Simulation summary

At the rev-vdW-DF2 level, Al(CH3)F on the (211) surface of rhodium (remark: some starts fell apart, so it may be short-lived) shows a shortest Al–Rh bond length between adsorbate and surface of 2.40 Å, a shortest C–Rh bond length between adsorbate and surface of 2.15 Å, an aluminum–carbon bond length in the adsorbate of 2.38 Å, a longest C-H bond length in the adsorbate of 1.11 Å and an aluminum–fluorine bond length in the adsorbate of 1.67 Å. At the rev-vdW-DF2 level, Al(CH3CH(CH2)CH3)(CH2CHCH2) adsorbed at the Al/Rh-terminated (110) face of RhAl shows a shortest Al–Rh bond length between adsorbate and surface of 2.55 Å, a minimum Al(ads)-Al(surf) bond distance of 2.85 Å, a shortest C–Rh bond length between adsorbate and surface of 2.28 Å, a longest Al-C bond length in the adsorbate of 2.15 Å and a longest C–C bond in the adsorbed species of 1.54 Å.